First-principles data

[DFT-r2SCAN] cubic double perovskite strontium aluminum niobate: bulk-to-shear modulus ratio = 1.60, longitudinal sound velocity vL = 7.84 km s⁻¹, shear sound velocity = 4.57 km s⁻¹, average speed of sound = 5.07 km s⁻¹, Debye temperature = 663 K, glass limit of κ_lat = 1.8 W m⁻¹ K⁻¹